{"formula": "monoclinic La₃Pd₂Ge₄ (lanthanum palladium germanide)", "sg": "C2/m", "xc": "r2SCAN", "n(Ge 4s) per atom summed over filled states": 1.3, "occupied Ge 4s band center relative to the Fermi level [eV]": -8.47, "n(Ge 4p) per atom summed over filled states": 2.9, "occupied Ge 4p band center relative to the Fermi level [eV]": -2.43}